Calculated properties

r2SCAN molecular dynamics gives one impact of a neutral 5 eV O atom on rearranged form of amorphous Si3N4 with F and NH (incident along the normal, aimed at a point 0.1 Å from the highest Si atom, on a line that passes 0.69 Å from F 0.6 Å above the top and 0.10 Å from Si 0.8 Å below the top, slab at 0 K, depths below the host's highest atom, negative above it) (remark: one trajectory, not a mean; a learned potential made the glass) a distance from the projectile to its nearest atom (at 67.2 fs) of 1.24 Å, a distance from the projectile to its nearest atom (at 70.2 fs) of 1.34 Å, a distance from the projectile to its nearest atom (at 121.2 fs) of 1.71 Å, a distance from the projectile to its nearest atom (at 143.7 fs) of 1.48 Å, a distance from the projectile to its nearest atom (at 181.2 fs) of 1.53 Å and a distance from the projectile to its nearest atom (at 257.7 fs) of 1.51 Å. r2SCAN molecular dynamics gives one impact of a neutral 25 eV Ar atom on bare (100) face of Si with tilted dimers in p(2×2) periodicity (incident 75° off normal, on a line 1.56 Å from Si at the top and 1.55 Å from Si 0.7 Å below the top, slab at 0 K, depth measured down from the highest host atom, negative above it) (remark: one trajectory, not a mean) a distance from the projectile to its nearest atom (at 36.7 fs) of 2.85 Å, a distance from the projectile to its nearest atom (at 42.7 fs) of 2.36 Å, a distance from the projectile to its nearest atom (at 52.7 fs) of 1.93 Å, a distance from the projectile to its nearest atom (at 74.8 fs) of 3.00 Å, a distance from the projectile to its nearest atom (at 108.2 fs) of 2.80 Å and a distance from the projectile to its nearest atom (at 141.3 fs) of 3.68 Å.